W2MoS6, sheet
functional: DFT-r2SCAN
computed widest gap near the Fermi level: 1.788 eV
computed gap between filled and empty levels: 1.788 eV

ZrWN2(11-20) surface (space group P-6m2, no. 187), 3.6 Å film
functional: DFT-PBEsol
mean distance to the nearest neighbour: 2.038 Å
distance between the film's outermost nuclei: 2.412 Å
shortest distance between two atoms: 2.032 Å

LaB5P (space group P4mm), (110) surface, 8.9 Å film
functional: DFT-PBE
density of states within about 0.2 eV of the Fermi level: 0.300 states/eV per atom

wurtzite indium mononitride(10-10) surface (space group P6_3mc, no. 186), 12.2 Å film
functional: DFT (LDA)
ionization energy: 5.5 eV

Cu2ClBr(010) surface (space group Pmc2_1, no. 26), 19.8 Å film
functional: DFT-PBEsol
surface energy: -0.1 J/m²

Cu2SnBi (space group P-6m2, no. 187), point defect In_{Sn}, 1 in 8
functional: AM05
remark: doubtful: it includes the strain energy of another functional's geometry
substitution energy: 0.1 eV

Co3ZnSi5 (space group P3m1), neutral Co-on-Zn antisite, 36-atom cell, from the pure elements
functional: AM05
remark: doubtful: it includes the strain energy of another functional's geometry
formation energy: 0.1 eV

InGaAlAs3 (space group Pm, no. 6)
functional: DFT-PBEsol
electron effective mass: 0.04 electron masses

nickeline (nickel monoarsenide) (space group P6_3/mmc, no. 194), (11-20) slab, 3.6 Å film
functional: revPBE+SOC
remark: doubtful: it includes the strain energy of another functional's geometry
surface energy: 0.4 J/m²

Mn3Ni6InGa2(10-10) surface (space group P-3m1, no. 164), 10.8 Å film
functional: DFT-r2SCAN
work function: 4.3 eV

InGaSe2 (space group Pm, no. 6)
functional: DFT (LDA)
remark: doubtful: it includes the strain energy of another functional's geometry
energy of mixing from InSe and GaSe in the R3m structure: 9.576 meV/atom

KH2P (space group P2_1/m, no. 11)
functional: DFT-PBE
mean distance from P to its 2 nearest neighbours: 1.435 Å

Al3Sn (space group I4/mmm), neutral Al vacancy (site 2 of 2), 32-atom cell
functional: PBE+D3(BJ)
remark: doubtful
density of states within about 0.4 eV of the Fermi level: 0.486 states/eV per atom

tetragonal SrTiO3 (space group I4/mcm), (100) surface, 8.3 Å film
functional: DFT-PBE
electron affinity: 3.7 eV
measured: SrTiO3 (Pm-3m): electron affinity = 3.9 eV

Mg2AsI (space group R3m), (11-20) surface, 4.4 Å film
functional: LAK
electron affinity: 3.1 eV

HfCoNiSi2(100) surface (space group I-4m2, no. 119), 3.7 Å film
functional: DFT-PBEsol
mean distance to the nearest neighbour: 2.239 Å
distance between the film's outermost nuclei: 3.021 Å
shortest distance between two atoms: 2.188 Å